Crystal	Symmetry	Functional	Result
Nd2MnRePb2	P-4m2, #115	DFT (PBEsol)	ρ 10.80 g/cc; average distance from each atom to its closest neighbor 2.898 Å; lattice constant a 4.495 Å; lattice constant c 7.183 Å; ⟨d⟩ from the Pb site to its 4 NNs 2.801 Å
Cu3Co4Si	I4/mmm, #139	DFT (PBEsol)	ρ 8.868 g/cc; average distance from each atom to its closest neighbor 2.378 Å; lattice constant a 3.893 Å; lattice constant c 11.23 Å; ⟨d⟩ from the Cu site to its 8 NNs 2.413 Å